Mg on Si's site next to a vacancy of C in 4H-SiC in P63mc (4H polytype, charge 0, on the C site with 4 Si at 1.88 to 1.90 Å and the Si site with 4 C at 1.88 to 1.89 Å) was studied in DFT-r2SCAN (remark: such values missed their lab check; the frozen core may make Si's shifts 10 to 20% too large), where its initial-state E$_{B}$(defective) − E$_{B}$(pristine) for Si 2p, averaged over 3 atoms 2.4 Å from the defect center equals 0.71 eV and its initial-state E$_{B}$(defective) − E$_{B}$(pristine) for Si 2p, averaged over 2 atoms 3.2 Å from the defect center equals -0.30 eV.